Calculated properties

| formula | symmetry | system | theory | result |
|---|---|---|---|---|
| GaN | - | Nᵢ-Nᵢ pair, charge +2, atom: Ga with 5 N at 1.85 to 2.39 Å and 2 Ga at 2.68 Å, 1.9 Å from the defect | r2SCAN | net Bader charge on Ga in the ground state 1.59 e; defect-induced change in the Bader charge on gallium -0.02 e |
| zinc-blende GaAs | F-43m | O on As's site next to Si on Ga's site, charge +2 | r2SCAN | Bader effective charge of an individual Ga atom at a distance of 2.6 Å from the defect center 0.93 e; mean Bader charge per atom for 2 As atoms lying 2.8 Å from the defect center -0.78 e; Bader effective charge of an individual As atom at a distance of 3.0 Å from the defect center -0.72 e; mean Bader charge per atom for 2 Ga atoms lying 3.8 Å from the defect center 0.65 e; mean Bader charge per atom for 2 Ga atoms lying 3.9 Å from the defect center 0.67 e; mean Bader charge per atom for 2 As atoms lying 3.9 Å from the defect center -0.66 e |
| beta-Ga₂O₃ | C2/m | P_O, charge -1, on the O site with 3 Ga at 1.84 to 1.94 Å, atom: Ga with 3 O at 1.85 to 1.88 Å and 1 P at 2.19 Å, 2.2 Å from the defect | r2SCAN | net Bader charge on Ga in the ground state 1.59 e; defect-induced change in the Bader charge on gallium -0.32 e |
| monoclinic InGaZnO₄ | P2/m | Oᵢ, Ga and Zn ordered in rows, charge -2, atom: Ga with 5 O at 1.87 to 1.98 Å, 1.9 Å from the defect | r2SCAN | net Bader charge on Ga in the ground state 1.91 e; defect-induced change in the Bader charge on gallium -0.02 e |